DFT results

When BaIrAl2 [R3m, rhombohedral] is calculated with r²SCAN, the field gradient Vzz (Ba) is -22.3 ×10²¹ V/m², the field gradient's asymmetry (Ba) is 0.00, the quadrupole coupling size (Ba) is 127 MHz and the highest NQR line (Ba) is 63.7 MHz. When HfVCo [Imma, orthorhombic] is calculated with r²SCAN, the field gradient Vzz (Hf) is -8.62 ×10²¹ V/m², the field gradient's asymmetry (Hf) is 0.97, the quadrupole coupling size (Hf) is 702 MHz, the highest NQR line (Hf) is 135 MHz, the field gradient Vzz (V) is 0.96 ×10²¹ V/m² and the field gradient's asymmetry (V) is 0.69.